Computed values

With harmonic transition-state theory on optB88-vdW//rev-vdW-DF2, we obtain for the reaction Ru(C6H6)(tmm)* → Ru(CH2C(CH)CH2)(C6H6)* + H* on Ru(0001) precovered with 7.5 CO per nm² (1.59 nm² cell, tmm: trimethylenemethane) (remark: the same calculation in rev-vdW-DF2 missed its lab check on clean surfaces' barriers; any barrier to entering the layer is left out; may be too fast, as any rise to the separated fragments isn't counted) a log10 of the reactive uptake coefficient at 300 °C, excluding site blocking by the layer of 0.0.

With DD-r2SCAN, we obtain for an In dopant on a Hf site complexed with a F dopant on an O site in monoclinic HfO2 in P21/c (on the O site with 3 Hf neighbours at a mean 2.08 Å, net spin 1 μB at charge -1 and 0 μB at charge -2) (remark: one charge is never the lowest (negative U); it has rearranged away from the named sites) a configuration coordinate displacement ΔQ for the -1/-2 transition of 12.82 amu^½ Å and a ΔR_max between charge states -1 and -2 of 1.72 angstrom.

Calculations on an Al atom (bonded to 1 F at 1.95 Å and 8 Ti at 2.72 to 3.19 Å; bonded to the added F; in the electrode's outer plane) at F on O's site (1.8 Å into the amorphous HfO2 from the electrode's outer plane) in a stack of amorphous HfO2 between Ti3AlC(001) electrodes with LAK ΔSCF on r2SCAN geometries (remark: atoms' shifts narrowly missed their lab check; one small model of the interface; the stack's own moments are left out; the frozen core made Al's shifts 12% off in test molecules) yield an EB(Al 2p) − mean EB(Al 2p, defect-free electrode interior) of 0.80 eV.

Calculations on Ir on C's site in Si2CN4 in Aea2 with hybrid DFT (HSE06) (remark: a charge may not be stable; the carriers may be the host's own) yield a q_min (lowest stable charge state) of -4 e.

With DFT (r2SCAN), we obtain for a Zn atom (bonded to 4 O; 3.37 Å from the defect) at interstitial H (charge -1; as a hydroxyl; nearest metals In at 2.6 Å, Zn at 2.7 Å, In at 2.7 Å, Zn at 2.9 Å and Zn at 2.9 Å) in amorphous In-Zn-O with In:Zn = 1:3 (remark: such values missed their lab check; a learned potential made the glass; it may ionize in a larger cell; metals trap two of the electrons, and in HSE06 such forms are almost never as stable as charge +1; includes a lasting rearrangement of the glass) a zinc-67 quadrupolar coupling C_Q of 43.4 MHz and an electric field gradient asymmetry parameter of 0.35.

With rev-vdW-DF2//r2SCAN+rVV10, we obtain for the reaction In(OiPr)2* + F* → In vacancy + InF(OiPr)2(g) at a top In atom (originally bonded to 6 F) on (01-12) surface of InF3 (1.17 nm² cell) (remark: not checked against measurements; a state may be metastable) an etch product desorption energy of 4.50 eV.

Calculations on the reaction O-H* + Ni(dmap)2 → O-Ni(dmap)* + Hdmap (first ligand exchange; dmap = 1-dimethylamino-2-propoxo) on α-cristobalite SiO2(101) with single silanols (one OH per surface Si) at 4.9 per nm² (1.63 nm² cell) with transition-state theory on r2SCAN+rVV10 (remark: this method missed its lab check on barriers; a lower path may exist; a spin crossing wasn't calculated; the products lie above the transition state) yield a log10[k(100 °C)/s⁻¹], starting from the adsorbed state of 9.4, a log10[k(200 °C)/s⁻¹], starting from the adsorbed state of 10.2, a log10[k(300 °C)/s⁻¹], starting from the adsorbed state of 10.7 and a log10[k(400 °C)/s⁻¹], starting from the adsorbed state of 11.0.

Calculations on a Ga atom (with a share of the trapped electrons; neighbours O at 1.89, 1.92 and 1.92 Å; H at 2.13 Å; nearest metal Ga at 2.39 Å; 1.44 Å from the defect) at an O vacancy holding one H (charge -1; as H on metal; the missing O was bonded to 1 In and 2 Ga; nearest metals Ga at 1.4 Å, Ga at 1.6 Å, In at 2.4 Å, Ga at 2.9 Å and Ga at 3.4 Å) in amorphous In-Ga-O with In:Ga = 1:5 with HSE06 ΔSCF on r2SCAN geometries (remark: not checked against measurements; a learned potential made the glass; metals trap two of the electrons, and in HSE06 such forms are almost never as stable as charge +1; without the cell's charged background, about 0.2 eV higher per unit of positive charge) yield an EB(Ga 2p) − ⟨EB(Ga 2p, defect-free film)⟩ of -0.66 eV.

Calculations on rutile TiO2 with 1 Gd for Ti and 1 interstitial H in 16 formula units (lowest arrangement found, stress-free, space group P1, the ideal rutile cell's axes a ≤ b, single domain at 0 K and fixed strain) with r2SCAN+rVV10 with PBEsol's Born charges and ε∞ (remark: this method missed its lab check; the rutile cell can't hold a distortion that may lower it; the cell is polar, so this may be a frozen ferroelectric's response; undoped rutile TiO2 comes out much too soft) yield a static relative permittivity εr (lowest principal value) of 123, a median eigenvalue of the static permittivity tensor εs of 178 and a static relative permittivity εr (maximum principal value) of 219.

Calculations on the reaction AlCl3* → AlCl2* + Cl* on Al/Rh-terminated RhAl(110) precovered with 5.9 Cl per nm² (1.01 nm² cell) with r2SCAN+rVV10//rev-vdW-DF2 (remark: the same calculation in rev-vdW-DF2 missed its lab check on clean surfaces' barriers; the saddle has no imaginary mode on a rigid slab; the layer rearranges into a higher form than its reference, and a lower one may exist) yield a change in transition-state energy from the clean surface, with both energies relative to the gas of 1.63 eV.

With HISS + one-dimensional multiphonon theory with HSE06 coupling, we obtain for a H interstitial defect complexed with a Ti dopant on an Al site in AlN (net spin 1 μB at charge +1 and 0 μB at charge 0, in a metastable form at charge 0) (remark: one charge is never the lowest (negative U); a lower electronic state was found; such values missed their lab check badly, and real capture can be far faster) a direct nonradiative multiphonon electron capture cross section at T = 300 K, initial charge state +1 of 3.5e-15 cm².

With hybrid DFT (HSE06), we obtain for a Zr dopant on an Y site complexed with a Hf dopant on an Y site in C-type Y2O3 (charge +1, spin 1/2, on the Y site with 6 O at a mean 2.28 Å and the Y site with 6 O at a mean 2.28 Å, about C1 symmetry, nucleus: Zr with 6 O at 2.11 to 2.26 Å, part of the defect and with the most spin) (remark: hardly checked against measurements for such a metal; much of the isotropic part may be the PAW potential's error; the isotropic part is numerically unsure by about 3 MHz; the orbital term is left out, and may be large; the isotropic part lacks core polarization) a zirconium-91 principal hyperfine coupling (smallest in magnitude) of -18.5 MHz, a ⁹¹Zr principal hyperfine coupling constant of intermediate magnitude of -30.8 MHz and a ⁹¹Zr principal hyperfine coupling constant of largest magnitude of -58.1 MHz.

With HISS, we obtain for a N dopant on an O site in HfZrO4 in Pc (on the O site with 2 Hf + 1 Zr neighbours at a mean 2.11 Å, net spin 1 μB at charge 0 and 0 μB at charge -1, in a metastable form at charge -1) (remark: one charge is never the lowest (negative U); such values missed their lab check) a vertical luminescence energy for conduction-band electron capture, initial defect charge 0 of 2.21 eV and a vertical photoionisation energy for electron release from charge state -1 of 4.87 eV.

Calculations on Ta self-diffusion along the Σ11 (332)[1-10] symmetric tilt grain boundary in bcc Ta with DFT-PBEsol (remark: the same calculation in r2SCAN missed its lab check) yield a total activation energy for diffusion along [1-10] of 2.79 eV, a total activation energy for diffusion along [11-3] of 2.20 eV and an activation energy in the easiest direction minus the bulk value of -1.64 eV.

With r2SCAN+rVV10, we obtain for polar orthorhombic (Pca21) ZrO2 with Sr on 6.25% of the cation sites and compensating vacancies on 3.12% of the O sites ((111) film at 0% biaxial strain, one quasi-random Zr30Sr2O62 cell) an average anion off-centring along the polar direction, relative to the fluorite sites of 0.275 angstrom and a mean biaxial stress (tension positive) of -0.1 GPa.

With transition-state theory with Eckart tunneling on PW6B95-D3(BJ)//ωB97X-D3(BJ), we obtain for the gas-phase reaction Ru(C2H5)Cp(CO)2 + SiH3OH → Ru(OSiH3)Cp(CO)2 + C2H6 (second reactant: a molecular model of a lone silanol, in its smallest model; surface modeled: silica) (remark: not checked against measurements) a log₁₀ of the second-order rate constant (cm³ molecule⁻¹ s⁻¹) in the infinite-pressure limit at 100 °C of -36.3, a log₁₀ of the second-order rate constant (cm³ molecule⁻¹ s⁻¹) in the infinite-pressure limit at 200 °C of -31.8, a log₁₀ of the second-order rate constant (cm³ molecule⁻¹ s⁻¹) in the infinite-pressure limit at 300 °C of -28.9 and a log₁₀ of the second-order rate constant (cm³ molecule⁻¹ s⁻¹) in the infinite-pressure limit at 400 °C of -26.8.